Ca₂LaY intermetallic (space group P4mm, tetragonal) was studied in HSE06 hybrid DFT, where its density of states within about 0.2 eV of the Fermi level equals 1.211 states/eV per atom, its mean Fermi velocity equals 1.581 10⁵ m/s, its shear modulus (Hill average) equals 11.88 GPa, its Young's modulus (Hill average) equals 30.25 GPa, its elastic constant C11 equals 44.06 GPa and its elastic constant C12 equals 4.77 GPa.
Within r2SCAN+SOC, TaAlRu₃ intermetallic (space group Cmcm, orthorhombic) is found to have a density of states within about 0.2 eV of the Fermi level of 0.534 states/eV per atom.
Within DFT (PBEsol), TiHfIr2 (space group P4/mmm) (on the lattice of ScHfIr2) is found to have a density of states within about 0.2 eV of the Fermi level of 0.949 states/eV per atom, a mean Fermi velocity of 2.796 10⁵ m/s, a Drude plasma energy (mean over directions) of 4.623 eV, a Drude plasma energy (in the basal plane) of 4.402 eV, a Drude plasma energy (along c) of 5.037 eV and a resistivity times mean free path, ρλ (mean over directions) of 10.17 10⁻¹⁶ Ω m².
Rh₂B₃ (rhodium boride) (space group P6₃/mmc, hexagonal) was studied in LDA (VWN), where its density of states within about 0.2 eV of the Fermi level equals 0.434 states/eV per atom.